DFT results

- B1 PbTe, (110)-plane biaxial strain: -1.5%, cell clamped out of plane: PBE0@PBE theoretical band gap 1.50 eV; vs measured: unstrained PbTe (cubic, Fm-3m): band gap 0.31 eV (298 K)
- InSc3O6 (Pm), at 2 GPa: PBE (remark: doubtful) hole mass (harmonic mean over directions) 1.298 m_e
- K2Br3 (#167): PET-OMat-S (machine-learned potential) energy of formation -1.33 eV/atom
- Li2ZrMoO6 (#146): CHGNet 0.3.0 (machine-learned potential) volume 11.9 Å³/atom
- AgAlCl2Br2 (Cm): PBE+D3(BJ) mean distance from the Ag site to its 5 nearest neighbours 2.797 Å
- MgZnSe2 (R3m): MACE-MPA-0+D3(BJ) (machine-learned potential) energy of formation -0.95 eV/atom
- LiPdVO4 (#74): r2SCAN theoretical gap between filled and empty bands at the mesh's k-points, which can be wider than the band gap (0 if under 0.1 eV) 1.11 eV
- Au2SrSnO4 (#164): MACE-MPA-0 (machine-learned potential) energy of formation -1.22 eV/atom